DFT results

We ran PBE+D3(BJ) on P<sub>S</sub> (site 1 of 3) in ordered ZrS<sub>1.5</sub>Te<sub>0.5</sub> (P3m1, No. 156) ((0001) biaxial strain ε<sub>∥</sub> = +3% (ordered-cell indexing), 16.7% P) and found that its avg. dopant–NN distance (3 neighbors) is 2.569 Å and its lattice volume change on a per-atom basis is -4.087 %. When Sb<sub>Te</sub> (site 3 of 4) in MoSeTe (Pm, No. 6) (25% Sb substitution) is calculated with r2SCAN+D3(BJ), the avg. dopant–NN distance (3 neighbors) is 2.766 Å.